DFT results

With transition-state theory on ωB97M-V//r2SCAN+rVV10, we obtain for the reaction O-H* + MoO2Cl2 → O-MoO2Cl* + HCl at a full inhibitor layer of (dimethylamino)dimethyl(3,3,3-trifluoropropyl)silane (bound by SiMe2(C2H4CF3)(NMe2) + H* → SiC5H10F3* + C2H7N; 2.1 per nm²), less one molecule per cell, on amorphous SiO₂ surface with an OH density of 4.1 nm⁻² (1.45 nm² cell, gas at 10 Pa) (remark: not checked against measurements; one patch of a glass that a learned potential made; the slab has a lower form; with estimated vibrations) a log10 of the site-normalized net reaction rate in s⁻¹ at 250 °C, with competing channels neglected of -3.0, a log10 of the site-normalized net reaction rate in s⁻¹ at 400 °C, with competing channels neglected of -2.7 and a log10 of the site-normalized net reaction rate in s⁻¹ at 550 °C, with competing channels neglected of -2.5.

With transition-state theory on r2SCAN+rVV10, we obtain for the reaction O-[C3H9Si]* + Hf(NMe2)4 → O-Hf(NMe2)3* + [C3H9Si]NMe2 (Hf(NMe2)4 = tetrakis(dimethylamido)hafnium) at a full inhibitor layer of (dimethylamino)trimethylsilane (bound by SiMe3(NMe2) + H* → SiC3H9* + C2H7N; 2.3 per nm²) on hydroxylated rutile SnO2(110), with 4.7 terminal OH and 4.7 bridging OH per nm² (1.29 nm² cell, gas at 10 Pa) (remark: not checked against measurements; a higher saddle may lie on the way; an unconfirmed saddle; may be too low, as electrons probably enter the slab's coarsely sampled conduction band; other bonds change too; sensitive to the slab's thickness; the true top may be higher; with estimated vibrations) an Arrhenius activation energy referenced to the adsorbed state at 250 °C of 1.76 eV, a log10(ν / s⁻¹) of the reaction out of the adsorbed state at 250 °C of 9.9, a base-10 logarithm of the unimolecular rate constant from the adsorbed state in s⁻¹ at 250 °C of -7.1, a decadic logarithm of the reverse reaction rate constant, k in s⁻¹, at 250 °C of -11.4 and a decadic logarithm of the reaction probability per incident molecule at 250 °C of -21.6.

With rev-vdW-DF2//r2SCAN+rVV10, we obtain for the reaction Ru(dmbd)(CO)3 → Ru(dmbd)(CO)2* + CO (Ru(dmbd)(CO)3 = tricarbonyl(2,3-dimethylbutadiene)ruthenium) on H/Si₀.₅Ge₀.₅(100)-(2×1) (two H per dimer, one on each atom) (1.22 nm² cell) (remark: r2SCAN+rVV10 missed its lab check on barriers; one random arrangement of the alloy) an activation barrier from the adsorbed state of 1.55 eV and an E_TS − E(separated reactants) of 1.04 eV.

Calculations on the reaction Hf(NMe2)4 → C8H23HfN4* + H* (by C-H scission; Hf(NMe2)4 = tetrakis(dimethylamido)hafnium) on bare Ir(111) (1.02 nm² cell, gas at 10 Pa) with transition-state theory on r2SCAN+rVV10 (remark: this method missed its lab check on sticking probabilities; assumes that the H is carried off; crowded by its periodic images) yield a log10 of the site-normalized net reaction rate in s⁻¹ at 150 °C, with competing channels neglected of 4.1, a log10 of the site-normalized net reaction rate in s⁻¹ at 250 °C, with competing channels neglected of 4.1, a log10 of the site-normalized net reaction rate in s⁻¹ at 350 °C, with competing channels neglected of 4.0 and a log10 of the site-normalized net reaction rate in s⁻¹ at 450 °C, with competing channels neglected of 4.0.

Calculations on bis(ethylcyclopentadienyl)ruthenium adsorbed on a full inhibitor layer of (dimethylamino)trimethylsilane (bound by SiMe3(NMe2) → SiC5H14N* + ½ H2; 2.0 per nm²) on bare Cu(100) (1.01 nm² cell) with r2SCAN+rVV10 (remark: not checked against measurements; crowded by its periodic images) yield an E_ads of the molecule (negative = bound) of -0.81 eV.

Calculations on MoCl5 adsorbed on a full inhibitor layer of (dimethylamino)trimethylsilane (bound by SiMe3(NMe2) → SiC3H9* + C2H6N*; 1.2 per nm²), less one molecule per cell, on W(110), with half a layer of O in threefold hollows (2×1) (1.70 nm² cell) with transition-state theory on optB88-vdW//r2SCAN+rVV10 (remark: not checked against measurements; with estimated vibrations) yield an activation energy for molecular desorption from the Arrhenius equation at 400 °C of 2.91 eV, a decadic logarithm of the molecular desorption rate constant in s⁻¹ at 250 °C of -10.5, a decadic logarithm of the molecular desorption rate constant in s⁻¹ at 400 °C of -4.2 and a decadic logarithm of the molecular desorption rate constant in s⁻¹ at 550 °C of -0.2.

Calculations on the reaction O-[C3H9Si]* + Ru(EtCp)2 → O-Ru(EtCp)* + [C3H9Si]EtCp (Ru(EtCp)2 = bis(ethylcyclopentadienyl)ruthenium) at a full inhibitor layer of (dimethylamino)trimethylsilane (bound by SiMe3(NMe2) + H* → SiC3H9* + C2H7N; 2.5 per nm²) on amorphous Si₂N₂O substrate exposing 1.7 NH₂, 3.4 OH and 3.4 NH sites per square nanometer (1.18 nm² cell, gas at 10 Pa) with transition-state theory on r2SCAN+rVV10 (remark: not checked against measurements; from a constrained structure, not a true saddle; its edge-sharing tetrahedra may be unusually reactive; one patch of a glass that a learned potential made; the final products' energy is unknown; the slab has a lower form; with estimated vibrations) yield a log10 of the site-normalized net reaction rate in s⁻¹ at 150 °C, with competing channels neglected of -58.3, a log10 of the site-normalized net reaction rate in s⁻¹ at 250 °C, with competing channels neglected of -47.5 and a log10 of the site-normalized net reaction rate in s⁻¹ at 350 °C, with competing channels neglected of -40.1.

With transition-state theory on r2SCAN+rVV10, we obtain for MoCl5 adsorbed on a full inhibitor layer of pyridine (bound by pyridine → C5H4N* + H*; 2.0 per nm²), less one molecule per cell, on Mo native oxide, modeled as a-MoO₃ with 4.1 OH/nm² (1.46 nm² cell) (remark: not checked against measurements; its electronic state is in doubt; one patch of a glass that a learned potential made; with estimated vibrations) an activation energy for molecular desorption from the Arrhenius equation at 400 °C of 1.86 eV, a log10(ν_des / s⁻¹) for desorption of the intact molecule at 400 °C of 17.8, a decadic logarithm of the molecular desorption rate constant in s⁻¹ at 250 °C of -0.1, a decadic logarithm of the molecular desorption rate constant in s⁻¹ at 400 °C of 3.9 and a decadic logarithm of the molecular desorption rate constant in s⁻¹ at 550 °C of 6.4.

Calculations on the initial uptake of tricarbonyl(trimethylenemethane)ruthenium with no inhibitor on Si0.5Ge0.5(100)-(2×1), with one H on each dimer atom versus amorphous SiO2 with 4.1 OH per nm² (precursor at 10 Pa) with transition-state theory on rev-vdW-DF2//r2SCAN+rVV10 (no better than guessing on published processes) (remark: this method missed its lab check on sticking probabilities; first steps on ideal surfaces, not a film's selectivity; one patch of a glass that a learned potential made; the reference surface relaxed to a lower form; the slab has a lower form; this approach missed its lab check on selectivity; uptake on H-terminated SiGe is rough) yield a log10 of the uptake rate on H-terminated SiGe over that on SiO₂ at 150 °C of -7.4.

Calculations on the initial uptake of HfCl4 with no inhibitor on bare RuO2(110) versus amorphous SiO2 with 4.1 OH per nm² (precursor at 10 Pa) with transition-state theory on r2SCAN+rVV10 (no better than guessing on published processes) (remark: this method missed its lab check on sticking probabilities; first steps on ideal surfaces, not a film's selectivity; one patch of a glass that a learned potential made; the slab has a lower form; this approach missed its lab check on selectivity; uptake on RuO2(110) may be too high) yield a log10(rate on RuO₂(110) / rate on SiO₂) at 150 °C of 0.0, a log10(rate on RuO₂(110) / rate on SiO₂) at 250 °C of 0.0 and a log10(rate on RuO₂(110) / rate on SiO₂) at 350 °C of 0.0.

Calculations on the reaction O-H* + Hf(NMe2)4 → O-Hf(NMe2)3* + HNMe2 (Hf(NMe2)4 = tetrakis(dimethylamido)hafnium) at a full inhibitor layer of FC6H4NH2 (bound by FC6H4NH2 + OH* → C6H5NF* + H2O; 3.3 per nm²) on amorphous HfO2 with 6.7 OH per nm² (1.19 nm² cell) with r2SCAN+rVV10 (remark: not checked against measurements; a surface atom is drawn up, over an unknown barrier; one patch of a glass that a learned potential made; the inhibitors move aside, over an unknown barrier) yield a ΔE_rxn (separated reactants → adsorbed products) of -0.57 eV and an energy of the separated products relative to the separated reactants of -0.43 eV.

With transition-state theory on rev-vdW-DF2//r2SCAN+rVV10, we obtain for HfCl4 adsorbed on a full inhibitor layer of pinacolborane (bound by HBpin + H* → BC6H12O2* + H2; 1.7 per nm²), less one molecule per cell, on NH₂/NH-terminated amorphous Si₃N₄ (4.3 NH₂/nm², 4.3 NH/nm²) (1.16 nm² cell) (remark: not checked against measurements; one patch of a glass that a learned potential made; the slab has a lower form; with estimated vibrations) an activation energy for molecular desorption from the Arrhenius equation at 250 °C of 1.80 eV, a decadic logarithm of the molecular desorption rate constant in s⁻¹ at 150 °C of -2.3, a decadic logarithm of the molecular desorption rate constant in s⁻¹ at 250 °C of 1.8 and a decadic logarithm of the molecular desorption rate constant in s⁻¹ at 350 °C of 4.6.

Calculations on the reaction Ru(acac)(CO)2* + H2 → RuH(CO)2* + Hacac on AlN(0001), with NH2 on three in four of the top Al atoms and NH3 on the rest, carrying the product of N-H* + Ru(acac)2(CO)2 → N-Ru(acac)(CO)2* + Hacac (1.00 nm² cell) with HSE06-D3(BJ)//r2SCAN+rVV10 (remark: not checked against measurements; the polar slab has an unscreened field; the precursor's own reaction is doubtful) yield a ΔE_rxn (separated reactants → adsorbed products) of -0.58 eV, an energy of the separated products relative to the separated reactants of 0.21 eV and a product desorption energy of 0.79 eV.

With transition-state theory on optB88-vdW//r2SCAN+rVV10, we obtain for the reaction O-H* + Ru(dmpd)2 → O-Ru(dmpd)* + Hdmpd (Ru(dmpd)2 = bis(2,4-dimethylpentadienyl)ruthenium) on amorphous Al₂O₃ surface with an OH density of 7.2 nm⁻² (2.22 nm² cell, gas at 10 Pa) (remark: not checked against measurements; one patch of a glass that a learned potential made; the slab has a lower form) a log10 of the rate coefficient for desorption of the gaseous product in s⁻¹ at 250 °C of 12.4.

Calculations on MoO2Cl2 adsorbed on Ge(100)-(2×1), with one H on each dimer atom (1.28 nm² cell, gas at 10 Pa) with transition-state theory on HSE06-D3(BJ)//r2SCAN+rVV10 (remark: not checked against measurements) yield a log10 of the equilibrium fractional coverage by the intact molecule at 250 °C, ignoring reactions of -6.8.

Calculations on the reaction GaCl3 → GaCl2* + Cl* at a full inhibitor layer of butanethiol (bound by BuSH → C4H9S* + ½ H2; 5.6 per nm²), less one molecule per cell, on TiN (100), bare (1.78 nm² cell) with r2SCAN+rVV10 (remark: not checked against measurements; other bonds change too; the reference layer relaxed to a lower form) yield a ΔE_rxn (separated reactants → adsorbed products) of -1.73 eV.

With transition-state theory on rev-vdW-DF2//r2SCAN+rVV10, we obtain for the reaction [C4H9S]* + MoCl5 → Cl* + [C4H9S]MoCl4 at a full inhibitor layer of butanethiol (bound by BuSH → C4H9S* + ½ H2; 6.5 per nm²) on NiAl (110), bare (0.92 nm² cell, gas at 10 Pa) (remark: not checked against measurements; an inhibitor lifts off the surface, over an unknown barrier; from a constrained structure, not a true saddle; includes a rearrangement of the surface; the adsorbed precursor is ionized, so this holds only at about one per cell; the separated products may be too high; the top is only an upper limit; the top may be a constrained point on the way into the layer; with estimated vibrations) a log10 of the site-normalized net reaction rate in s⁻¹ at 250 °C, with competing channels neglected of -14.1, a log10 of the site-normalized net reaction rate in s⁻¹ at 400 °C, with competing channels neglected of -11.1 and a log10 of the site-normalized net reaction rate in s⁻¹ at 550 °C, with competing channels neglected of -9.1.

Calculations on the reaction MoO2Cl2 → MoOCl2* + O* on silicon (100)-(2×1) surface in which every dimer carries one NH₂ group and one hydrogen atom (NH₂ always on the same side of the row) (1.18 nm² cell, gas at 10 Pa) with transition-state theory on optB88-vdW//r2SCAN+rVV10 (remark: r2SCAN+rVV10 missed its lab check on sticking probabilities; an approximate top, which may be no true saddle; its electronic state is in doubt; with estimated vibrations) yield a log10 of the site-normalized net reaction rate in s⁻¹ at 150 °C, with competing channels neglected of 3.0, a log10 of the site-normalized net reaction rate in s⁻¹ at 250 °C, with competing channels neglected of 2.0, a log10 of the site-normalized net reaction rate in s⁻¹ at 350 °C, with competing channels neglected of 1.4 and a log10 of the site-normalized net reaction rate in s⁻¹ at 450 °C, with competing channels neglected of 0.0.

Calculations on the reaction O-H* + RuCp2 → O-Ru(C5H5)* + CpH (RuCp2 = bis(cyclopentadienyl)ruthenium) on hydroxylated wurtzite ZnO(0001) (5.6 bridging OH/nm²) (1.08 nm² cell, gas at 10 Pa) with transition-state theory on optB88-vdW//r2SCAN+rVV10 (remark: not checked against measurements; the polar slab has an unscreened field) yield an Arrhenius activation energy for desorption of the gaseous product at 250 °C of 0.79 eV and a log10 of the rate coefficient for desorption of the gaseous product in s⁻¹ at 250 °C of 10.6.

Calculations on MoCl5 adsorbed on a full inhibitor layer of 3-hexyne (bound by hexyne → C6H9* + H*; 2.6 per nm²), less one molecule per cell, on bare TiSi₂ (C54) (001) (1.57 nm² cell, gas at 10 Pa) with transition-state theory on rev-vdW-DF2//r2SCAN+rVV10 (remark: not checked against measurements; the slab has a lower form; with estimated vibrations) yield a log10 of the equilibrium fractional coverage by the intact molecule at 400 °C, ignoring reactions of 0.0.

With r2SCAN+rVV10, we obtain for bis(acetylacetonato)dicarbonylruthenium adsorbed on a full inhibitor layer of bis(dimethylamino)dimethylsilane (bound by SiMe2(NMe2)2 → SiC6H17N2* + ½ H2; 1.9 per nm²) on bare Ru(0001) (1.57 nm² cell) a shortest distance from the molecule's O to an inhibitor's H of 2.40 Å and a net Bader charge of the adsorbed molecule of -0.04 e.

With r2SCAN+rVV10, we obtain for the reaction Ru(tmm)(CO)3 → RuC7H6O3* (in which the surface's O-H bond parts; Ru(tmm)(CO)3 = tricarbonyl(trimethylenemethane)ruthenium) at a full inhibitor layer of butanethiol (bound by BuSH + OH* → C4H9S* + H2O; 5.8 per nm²), less one molecule per cell, on hydroxylated h-La₂O₃(0001) with 10.0 OH nm⁻² (1.20 nm² cell) (remark: an unconfirmed saddle; the slab has a lower form; the surface has many forms, and lower ones may exist) a d(C–O) of the reacting pair at the TS of 1.81 Å and a d(O–H) of the reacting pair at the TS of 0.99 Å.

Calculations on the reaction MoO2Cl2 → MoOCl2* + O* at a full inhibitor layer of pinacolborane (bound by HBpin → BC6H12O2* + ½ H2; 2.6 per nm²) on bare Mo(110) slab (1.54 nm² cell, gas at 10 Pa) with transition-state theory on r2SCAN+rVV10 (remark: not checked against measurements; from a constrained structure, not a true saddle; other bonds change too; the adsorbed precursor is ionized, so this holds only at about one per cell; the top may be a constrained point on the way into the layer; with estimated vibrations) yield a log10 of the site-normalized net reaction rate in s⁻¹ at 250 °C, with competing channels neglected of -5.6, a log10 of the site-normalized net reaction rate in s⁻¹ at 400 °C, with competing channels neglected of -4.6 and a log10 of the site-normalized net reaction rate in s⁻¹ at 550 °C, with competing channels neglected of -3.8.

With transition-state theory on rev-vdW-DF2//r2SCAN+rVV10, we obtain for the reaction MoOF3* + H2 → MoHOF2* + HF on hydroxylated monoclinic ZrO₂(1̄11), with 4.5 bridging OH per nm², carrying the product of O-H* + MoOF₄ → O-MoOF₃* + HF (1.33 nm² cell, gas at 10 Pa) (remark: not checked against measurements; includes a rearrangement of the surface; the saddle may be that of another motion) a log10 of the site-normalized net reaction rate in s⁻¹ at 150 °C, with competing channels neglected of -12.3, a log10 of the site-normalized net reaction rate in s⁻¹ at 250 °C, with competing channels neglected of -9.4, a log10 of the site-normalized net reaction rate in s⁻¹ at 350 °C, with competing channels neglected of -7.4 and a log10 of the site-normalized net reaction rate in s⁻¹ at 450 °C, with competing channels neglected of -6.0.